First-principles data

compound, symmetry, theory, result
C6H18Cl2N2O2, No. 2, hybrid DFT (HSE06), theoretical bandgap energy 6.85 eV
CaFeP2O7, No. 14, r2SCAN+U, "a-axis hole effective mass 7.7 mₑ; m*h,b 36 mₑ"
Y4RhIr2, No. 166, DFT (r2SCAN), DOS at the Fermi level 0.43 per eV per atom
Co6NiPt5, No. 71, DFT (r2SCAN), NN Co–Pt separation 2.56 Å; NN Ni–Pt separation 2.57 Å; NN Co–Ni separation 2.60 Å